Calculations on a C atom (in C6H19HfInN3O2; bonded to 3 H and N; 1.3 Å above the adsorbate-free surface's top heavy atom) of the adsorbed product of the step In-O-H* + Hf(NMe2)4 → In-O-Hf(NMe2)3* + HNMe2 (earlier: InMe3 binds at O-H and loses Me as CH4, then H2O replaces the grafted group's Me with OH, releasing CH4 (twice)) on hydroxylated α-cristobalite SiO<sub>2</sub>(101) (single silanols, 4.9 OH/nm²) (coverage 0.61 per nm²) with PBEsol ΔSCF on r2SCAN+rVV10 geometries (remark: not checked against measurements; the product may have lower forms) yield a C 1s core-level shift with respect to C bound to 3 H and N in gas-phase Hf(NMe2)4 of -0.13 eV.